r²SCAN+rVV10 run on BaZrO₃ (100) grown on Ag (100) (remark: an idealized interface; this method failed its lab check) finished: high-frequency (clamped-ion) inverse interface capacitance = 0.4 m²/F, clamped-ion EOT penalty = 0.2 Å
r²SCAN+rVV10 run on PbZrO₃ (001) (distorted by relaxation) grown on WC (10-10) (remark: an idealized interface; this method failed its lab check) finished: high-frequency (clamped-ion) inverse interface capacitance = 0.1 m²/F, clamped-ion EOT penalty = 0.0 Å
r²SCAN+rVV10 run on tetragonal HfO₂ (100) (distorted by relaxation) grown on RuAl (110) (remark: an idealized interface; this method failed its lab check) finished: high-frequency (clamped-ion) inverse interface capacitance = -0.2 m²/F, clamped-ion EOT penalty = -0.1 Å
r²SCAN+rVV10 run on C2/m Al2O3(100) on Fm-3m VN(100) (remark: an idealized interface; this method failed its lab check) finished: high-frequency (clamped-ion) inverse interface capacitance = 1.5 m²/F, clamped-ion EOT penalty = 0.5 Å